Simulation summary

## Si(110), with one H on each top Si atom, etch step I(g) → I (on its neighbour Si), with the surface's Si-Si parted (the first reaction of I• near the Si-Si chain bond of (*Si)(*SiH)2SiI), 1.25 nm² cell
r2SCAN+rVV10 results
new Si–I bond length in the product: 2.50 Å